Computed values

## adsorbate-free Mo (110) facet, C atom (in C3H9Si; bonded to 3 H and Si) of reacted SiMe3Cl (split into C3H9Si (on Mo) and Cl (on Mo)), adsorption density 0.89 nm⁻²
RPBE ΔSCF on r2SCAN+rVV10 geometries results
remark: its lab check passed, but had no case like this; other products may be lower
EB(C 1s) (EF = 0, calibrated to one experimental line): 283.86 eV

## amorphous SiO2 with 4.1 OH per nm², C atom (in C6H20AlN3; bonded to 3 H and N; C-N 1.49 Å; one of 4 alike) of reacted Al(NMe2)3 (turned into C6H20AlN3 (with H2 from the slab, on O)), coverage 0.69 per nm²
HSE06 ΔSCF on r2SCAN+rVV10 geometries results
remark: its lab check passed, but had no case like this; one small patch, and a learned potential made the glass; the surface is metastable, as it has a lower form; other products may be lower
C 1s core-level binding energy (CLBE, from the surface's pre-adsorption vacuum level, aligned to one measured peak): 291.91 eV

## clean monoclinic HfO2(-111) slab, C atom (in C4H10N; bonded to N and 3 C) of reacted SiH2(NHtBu)2 (split into C4H12NSi (on Hf and O) and C4H10N (on Hf)), adsorption density 0.76 nm⁻²
PBEsol ΔSCF on r2SCAN+rVV10 geometries results
remark: its lab check passed, but had no case like this; other products may be lower
C 1s core-level binding energy (CLBE, from the surface's pre-adsorption vacuum level, aligned to one measured peak): 290.99 eV

## Si(100)-(2×1), with one Cl on each dimer atom, C atom (in C7H6O; bonded to 3 C) of reacted benzaldehyde (inserted into a surface Si-Si bond), coverage 0.85 per nm²
HSE06 ΔSCF on r2SCAN+rVV10 geometries results
remark: its lab check passed, but had no case like this; other products may be lower
C 1s core-level binding energy (CLBE, from the surface's pre-adsorption vacuum level, aligned to one measured peak): 289.71 eV

## Ru(0001), with a quarter layer of O in hcp hollows (2×2), C atom (bonded to 2 C and S) of intact adsorbed PhSH, coverage 0.99 per nm²
RPBE ΔSCF on r2SCAN+rVV10 geometries results
remark: its lab check passed, but had no case like this; at best metastable, as a reacted form is lower
EB(C 1s) (EF = 0, calibrated to one experimental line): 284.71 eV

## non-crystalline Al2O3 carrying 7.2 OH per nm² of surface, C atom (bonded to H and 2 C; C-C 1.41 Å; one of 3 alike) of intact adsorbed MgCp2, adsorption density 0.90 nm⁻²
PBEsol ΔSCF on r2SCAN+rVV10 geometries results
remark: its lab check passed, but had no case like this; one small patch, and a learned potential made the glass; the surface is metastable, as it has a lower form; partly dissociated, with a bond stretched by over 18%; a bond of the surface opens
C 1s core-level binding energy (CLBE, from the surface's pre-adsorption vacuum level, aligned to one measured peak): 287.94 eV

## bare amorphous InGaZnO4, C atom (in C2H8NSi; bonded to 3 H and N; C-N 1.48 Å) of reacted SiH3(NMe2) (split into C2H8NSi (on O and Zn) and H (on Ga)), coverage 0.86 per nm²
r2SCAN ΔSCF on r2SCAN+rVV10 geometries results
remark: its lab check passed, but had no case like this; one small patch, and a learned potential made the glass; other products may be lower
C 1s core-level binding energy (CLBE, from the surface's pre-adsorption vacuum level, aligned to one measured peak): 292.09 eV

## adsorbate-free W (110) facet, C atom (in C3H7Si; bonded to 2 H, C and Si) of reacted Si(nPr)Cl3 (split into C3H7Si (on W) and 3 × Cl (on W)), adsorption density 0.88 nm⁻²
RPBE ΔSCF on r2SCAN+rVV10 geometries results
remark: its lab check passed, but had no case like this; other products may be lower
EB(C 1s) (EF = 0, calibrated to one experimental line): 284.06 eV

## bare, unpassivated (10-10) AlN, C atom (bonded to H and 2 C; one of 3 alike) of intact adsorbed RuCp2, adsorption density 1.08 nm⁻²
PBEsol ΔSCF on r2SCAN+rVV10 geometries results
remark: its lab check passed, but had no case like this; partly dissociated, with a bond stretched by over 18%
C 1s core-level binding energy (CLBE, from the surface's pre-adsorption vacuum level, aligned to one measured peak): 289.69 eV

## Ir(111)-(2×2) with 0.25 ML of O in fcc sites, C atom (in C3H9Si; bonded to 3 H and Si; one of 3 alike) of reacted SiMe3Cl (split into C3H9Si (on O) and Cl (on Ir)), adsorption density 0.98 nm⁻²
PBEsol ΔSCF on r2SCAN+rVV10 geometries results
remark: its lab check passed, but had no case like this; other products may be lower
EB(C 1s) (EF = 0, calibrated to one experimental line): 283.38 eV

## β-Si3N4 (0001) with surface densities of 6.0 nm⁻² for NH2 and 6.0 nm⁻² for NH, C atom (in C10H24MoN3; bonded to 3 H and C; one of 6 alike) of the adsorbed product of the step N-H* + Mo(NtBu)2(NMe2)2 → N-Mo(NtBu)2(NMe2)* + HNMe2, adsorption density 0.67 nm⁻²
HSE06 ΔSCF on r2SCAN+rVV10 geometries results
remark: its lab check passed, but had no case like this; the product may have lower forms
C 1s core-level binding energy (CLBE, from the surface's pre-adsorption vacuum level, aligned to one measured peak): 289.18 eV

## gaseous dicarbonyl(cyclopentadienyl)(ethyl)ruthenium (RuCpEt(CO)2), C atom (bonded to O and Ru; one of 2 alike), in the isolated-molecule limit
HSE06 ΔSCF on r2SCAN+rVV10 geometries results
remark: its lab check passed, but lacked some of these elements
C 1s BE (vs. E_vac, one-point calibration to experiment): 293.11 eV
XPS chemical shift of C 1s vs. C bonded to 4 H in CH4(g): 2.27 eV